Simulation summary

LiMgCl3 (R-3, No. 148) | r²SCAN | optical dielectric constant calculated with r2SCAN 2.81
Rb2SeCl6 (Fm-3m, No. 225) | r²SCAN | optical dielectric constant calculated with r2SCAN 3.51
InAlSnCl6 (Pna21, No. 33) | r²SCAN | optical dielectric constant calculated with r2SCAN 3.38
NaBeP (Pnma, No. 62) | r²SCAN | optical dielectric constant calculated with r2SCAN 7.52